| compound | space group | system | method | strain energy [meV/atom] | stress along the uniaxial loading direction (positive for tension) [GPa] |
|---|---|---|---|---|---|
| C40 CrSi2 | P6222 | +3% uniaxial strain along [0001], other dimensions held | SevenNet-0 (machine-learned potential) | 8.288 | 6.952 |